crystal  case  method  remark  result
interstitial H in a stack of amorphous HfO2 sandwiched between Ti3AlC(001) electrodes  within the electrode, d = 4.0 Å from interface 1, 7.2×10¹³ cm^-2  hybrid DFT (HSE06)  one site in one model; run without spin; only its sign was checked against measurements  change in electron barrier height, ΔΦB,n (positive = higher EWF) 0.02 eV
Al(C2H5)I2 adspecies on the Al termination of Al3Ti(110)  -  optB88-vdW//rev-vdW-DF2  the same calculation in rev-vdW-DF2 missed its lab check  binding energy to the surface (negative if bound) -2.06 eV; energy of formation from Al(s), CH4(g), HI(g) and H2(g) -2.82 eV
amorphous In-Ga-Zn oxide (In:Ga:Zn = 2:1:2)  In atom (neighbours O at 2.02, 2.03, 2.14 and 2.22 Å; nearest metal Zn at 2.97 Å; 2.06 Å from the defect) at an O vacancy (charge +1; the missing O was bonded to 1 In, 1 Ga and 1 Zn; nearest metals Ga at 1.7 Å, Zn at 1.9 Å, In at 2.1 Å, Zn at 3.3 Å and In at 3.4 Å)  HSE06 on r²SCAN geometries  a learned potential made the glass; this form is never the stable one in HSE06  spin-up minus spin-down s-electron count in the atomic PAW sphere 0.022 electrons; p component of the local spin magnetization in the PAW sphere 0.026 electrons; spin-up minus spin-down d occupation in the atom's PAW sphere 0.011 electrons
single-layer GeS with the SnS-type structure  uniform polarization reversal at fixed lattice  DFT (PBEsol)  not checked against measurements  polarisation switching barrier 92.61 meV per 4-atom cell
amorphous mixed oxide of indium, gallium and zinc in the atomic proportions 3:2:1  Zn atom (bonded to 5 O; 3.62 Å from the defect) at interstitial H (charge -1; as H on metal; nearest metals In at 1.9 Å, In at 2.0 Å, Ga at 2.8 Å, Ga at 3.0 Å and In at 3.5 Å)  LAK on r²SCAN geometries  such values missed their lab check; a learned potential made the glass; the structure isn't a minimum in HSE06; usually not the lowest form at this charge  C_Q (e²qQ/h) of ⁶⁷Zn 24.8 MHz
gaseous PtOF2⁻  doublet, anion of: difluorooxoplatinum  ωB97M-V//ωB97X-D3(BJ)  -  relative electronic energy of the quartet state (doublet = 0) 0.40 eV
6-atom Pt cluster on the Ru(0001) surface  lowest-energy non-flat-lying structure  r²SCAN+rVV10  -  shortest Pt-Pt internuclear distance in the cluster 2.58 Å; shortest interatomic distance to Ru in the surface 2.50 Å; cluster net charge from Bader analysis -1.49 e; net spin magnetisation of the cluster by Hirshfeld partitioning 0.0 Bohr magnetons; metal–support adhesion energy of the whole cluster, with the free cluster held in its adsorbed shape (positive if bound) 16.74 eV
the gas-phase reaction Si(tBu)F3 → SiF3 + tBu  -  ωB97M(2)//PBE0-D3(BJ)  -  reaction enthalpy for bond cleavage at 298 K 388.5 kJ/mol
a Ge dangling bond (backed by three O) near the interface of GeO2 on Ge(001)  3.7 Å into the amorphous GeO2 from interface 2, total charge 0, reaction: Ge• + HCl → Ge-Cl + H  RPBE  one path at one site in one model; the released atom ends up bonded, not free; an end point may not be fully relaxed; more than one step, with one saddle converged; the path dips below its start; not checked against measurements  forward reaction barrier 1.64 eV
amorphous ternary oxide containing indium and zinc in a mole ratio of 1 to 2  O atom (bonded to 3 In and 1 Zn; 3.22 Å from the defect) at an O vacancy (charge 0; the missing O was bonded to 2 In and 2 Zn; nearest metals Zn at 1.7 Å, In at 1.8 Å, In at 2.1 Å, Zn at 2.9 Å and Zn at 3.5 Å)  HSE06 on r²SCAN geometries  such values missed their lab check; a learned potential made the glass; it may ionize in a larger cell; the sign means little, as η is near 1  ¹⁷O NMR quadrupolar coupling parameter C_Q 1.98 MHz
MgZn2-type Re2Sc  r2SCAN-relaxed structure  r²SCAN + Boltzmann transport with a constant relaxation time  this method missed its lab check on Hall coefficients for a constant mean free path; the mean Hall coefficient's sign depends on the scattering that is assumed  ordinary low-field Hall coefficient RH for B ∥ a at 295 K (negative for electrons) -0.562 ×10⁻¹⁰ m³/C; low-field ordinary Hall coefficient RH at 295 K for B ∥ c 5.81 ×10⁻¹⁰ m³/C; low-field ordinary Hall constant at 295 K, averaged over field directions (positive if hole-like) 1.56 ×10⁻¹⁰ m³/C
rutile cell of 8 TiO2 formula units in which 2 Sc and 1 Mo occupy Ti sites  minimum-energy arrangement among those tried, cell and ions relaxed to zero stress, Imm2  r²SCAN+rVV10  not checked against measurements  largest oxygen shift from the ideal position 0.16 Å
amorphous HfO2 surface with an OH density of 6.7 nm⁻²  reaction [C6H5S]* + HfCp(NMe2)3 → NMe2* + [C6H5S]Hf(C5H5)(NMe2)2 (HfCp(NMe2)3 = (cyclopentadienyl)tris(dimethylamido)hafnium) at a full inhibitor layer of benzenethiol (bound by PhSH + OH* → C6H5S* + H2O; 4.2 per nm²), cell footprint 1.19 nm²  ωB97M-V//r²SCAN+rVV10  not checked against measurements; a higher saddle may lie on the way; from a constrained structure, not a true saddle; one patch of a glass that a learned potential made  ΔE‡ relative to the separated reactants 2.10 eV; reaction barrier from the adsorbed state 3.05 eV
atomic S adsorbed on bare Rh(111)  coverage 1.01 per nm²  r²SCAN+rVV10  -  surface deformation energy 0.15 eV; interaction energy (E_int) of the distorted fragments, adsorbate and surface -5.89 eV; nonlocal dispersion component of E_ads -0.21 eV; adsorption ΔZPE 0.05 eV; highest normal-mode wavenumber of the adsorbate in the harmonic approximation 387 cm^-1
gaseous Rh(cod)⁻  singlet, anion of: (1,5-cyclooctadiene)rhodium  ωB97X-D3(BJ)  a ground state's spin is unsure  Hirshfeld atomic charge of Rh 0.01 e; Hirshfeld charge on the 1,5-cyclooctadiene ligand -1.01 e
OH-terminated amorphous SiO2 (4.1 OH nm⁻²)  C atom (in a molecule with no bond to the surface; bonded to 2 H, C and S) of intact adsorbed EtSH, surface coverage 0.69 nm⁻²  r²SCAN ΔSCF on r²SCAN+rVV10 geometries  its lab check passed, but had no case like this; one small patch, and a learned potential made the glass; the surface is metastable, as it has a lower form  C 1s binding energy (referenced to the vacuum level of the adsorbate-free surface, calibrated to one measured line) 291.07 eV
Hf(OMe)4 adsorbed on Si(100)-(2×1), with one H on each dimer atom  associative (non-dissociative) adsorption at 0.85 nm⁻²  HSE06-D3//r²SCAN+rVV10  not checked against measurements; counts from the monomer, though the vapour can be largely dimers  ΔE_ads (negative means binding) -0.59 eV
adsorbed HCHO on Al/Rh-terminated RhAl(110)  -  RPBE//rev-vdW-DF2  the same calculation in rev-vdW-DF2 missed its lab check  binding energy to the surface (negative if bound) -0.47 eV; E_f [CH4(g)/H2O(g)/H2(g) reference] 1.90 eV
InGaZnO4 (amorphous)  O atom (of a hydroxyl; neighbours Ga at 1.89 Å (which has 4 O), Zn at 2.03 Å (4 O); H at 0.984 Å; 0.98 Å from the defect) at interstitial H (charge +1; as a hydroxyl; nearest metals Ga at 2.3 Å, Ga at 2.4 Å, Zn at 2.6 Å, Zn at 2.6 Å and Ga at 2.9 Å), 1 eV smearing, energy calibration from the experimental ZnO peak position  r²SCAN with half a core hole  such values missed their lab check; a learned potential made the glass  O K-edge XANES onset energy at σ = 0.25 Mb 534.14 eV; O K-edge XAS intensity-weighted average energy (IWAE, 528–548 eV) 540.19 eV; energy position of peak 1 of 3 in the O K-edge X-ray absorption near-edge structure 536.9 eV; energy of the 2nd of 3 maxima in the oxygen K-edge X-ray absorption spectrum 539.2 eV; position of the 3rd of 3 oxygen K-edge X-ray absorption peaks 546.4 eV
the reaction AlClI2* → AlI2* + Cl* on Al-terminated θ-CuAl2(001)  -  RPBE//rev-vdW-DF2  -  energy barrier for the surface reaction from the adsorbed initial state 0.34 eV; transition-state energy referenced to the vapour-phase reactant -0.95 eV
single Ru adatom on the Ta(100) surface  -  r²SCAN+rVV10  -  d(ad–Ta), shortest, most stable site 2.57 Å; adatom z coordinate at its ground-state site, with the clean surface's topmost atom at z = 0 1.43 Å; QTAIM (Bader) charge at the minimum-energy site -1.20 e; abs(ms) of the adatom from Hirshfeld partitioning, lowest-energy adsorption site 0.00 Bohr magnetons
Al2O3 on InGa3Zn2O8 (both amorphous)  model's only O atom bonded to two Al and two Ga in the amorphous Al2O3 in a stack  PBEsol on HSE06 geometries  atoms' shifts narrowly missed their lab check; one small model of the interface; includes this model's interface dipole  initial-state O 1s chemical shift referenced to the mean peak position inside the amorphous InGa3Zn2O8 layer 0.41 eV
substitutional nitrogen impurity (N_O) in an amorphous oxide of In and Ga in the atomic ratio 3:1  O position with first-shell In at 2.14, 2.19, 2.28 Å in the undefected host, EF at the CB minimum, (1/2)N2 and (1/2)O2 as energy references  hybrid DFT (HSE06)  a learned potential made the glass; not checked against measurements, and a related check on crystals missed; a single hole may be bound too weakly; one site in one model  formation energy in charge state 0 4.72 eV
the gas-phase dissociation InMe2(NMe3)⁺ → InMe(NMe3)⁺ + CH3  -  ωB97M-V//ωB97X-D3(BJ)  not checked against measurements  energy of dissociation at 0 K 2.83 eV